{"formula": "cubic InN", "case": "shear strain of +2.25% between the [110] and [001] directions", "xc": "r²SCAN+D3(BJ)", "energy relative to the unstrained cell [meV/atom]": 2.025, "shear stress [GPa]": 1.881}
{"formula": "Co₆N", "sg": "P-31m", "xc": "DFT-LDA", "theoretical band gap [eV]": 0.00}
{"formula": "Ra₂SH₂", "sg": "I4/mmm", "xc": "DFT-LDA", "mean electron effective mass [electron masses]": 0.32}
{"formula": "LaMg₂Si₂", "sg": "P-3m1", "xc": "HSE06 hybrid DFT", "remark": "doubtful: it includes the strain energy of another functional's geometry", "formation energy [eV per atom]": -0.35}
{"formula": "PtPdAgGa", "sg": "P4mm", "xc": "RPA@r²SCAN", "formation energy [eV per atom]": -0.45}
{"formula": "Sc₄BiS₃", "sg": "I4/mmm", "case": "+2% axial strain along [110] at fixed cross-section", "xc": "PET-OMAD-S (machine-learned potential)", "energy relative to the unstrained cell [meV/atom]": 3.425, "uniaxial stress, positive in tension [GPa]": 2.766}
{"formula": "ZrAs2O6F2", "sg": "P-3m1", "case": "-1.2% uniaxial strain along [0001]", "xc": "HSE06+D3", "mean transverse strain [%]": 0.086}
{"formula": "Sc₃CoAg₂", "sg": "P4/mmm", "xc": "TM", "remark": "doubtful: it includes the strain energy of another functional's geometry", "formation energy [eV per atom]": -0.25}
{"formula": "NiTa₂Se₆", "sg": "C2/m", "xc": "r²SCAN+rVV10", "density of states within about 0.2 eV of the Fermi level [states/eV per atom]": 0.165}
{"formula": "LaMn₂", "sg": "Fd-3m", "xc": "mBEEF", "remark": "not the ground state", "volume [Å³ per atom]": 21.8}
{"formula": "CoCuBi", "sg": "F-43m", "xc": "DFT-LDA", "net magnetic moment [μB per atom]": 0.00}
{"formula": "pyrolusite (MnO₂)", "xc": "DFT-LDA", "net magnetic moment [μB per atom]": 0.00}